Q: What does PW91 give for ordered Si0.5Ge0.25Sn0.25 [Pmm2] (+1% uniaxial strain along [001])?
A: The atomic volume is 24.8 Å³ per atom.